DFT results

We ran r²SCAN on a Li-on-Mg substitution (Li(Mg)) in cubic intermetallic CaMgScIn (#216) (1 in 8) and found that its unit-cell edge length a is 7.391 Å, its average distance from the dopant site to its 8 nearest neighbors is 3.178 Å and its ΔV/V (per-atom volumes) is -0.244 %.